First-principles data

* uranium iron phosphide UFe2P2 (I4/mmm): DFT (r2SCAN) (remark: metallic, and in good metals electrons carry most of the heat) bulk modulus divided by modulus of rigidity 1.59, longitudinal sound velocity 5.14 km s⁻¹, transverse sound velocity 3.01 km s⁻¹, mean sound velocity vm 3.33 km s⁻¹, Debye temperature TD 409 K, minimum phonon thermal conductivity 1.1 W/m-K
* Tm-Ni-Bi compound TmNiBi (F-43m): DFT (r2SCAN) bulk modulus divided by modulus of rigidity 1.59, longitudinal sound velocity 3.90 km s⁻¹, transverse sound velocity 2.28 km s⁻¹, mean sound velocity vm 2.53 km s⁻¹, Debye temperature TD 271 K, minimum phonon thermal conductivity 0.61 W/m-K
* Fe2Pd9Au (P4/mmm): DFT (r2SCAN) (remark: metallic, and in good metals electrons carry most of the heat) bulk modulus divided by modulus of rigidity 2.99, longitudinal sound velocity 4.71 km s⁻¹, transverse sound velocity 2.26 km s⁻¹, mean sound velocity vm 2.54 km s⁻¹, Debye temperature TD 309 K, minimum phonon thermal conductivity 0.85 W/m-K
* Fe5GeB2 (I4/mcm): DFT (r2SCAN) (remark: metallic, and in good metals electrons carry most of the heat) bulk modulus divided by modulus of rigidity 1.72, longitudinal sound velocity 6.79 km s⁻¹, transverse sound velocity 3.89 km s⁻¹, mean sound velocity vm 4.32 km s⁻¹, Debye temperature TD 591 K, minimum phonon thermal conductivity 1.7 W/m-K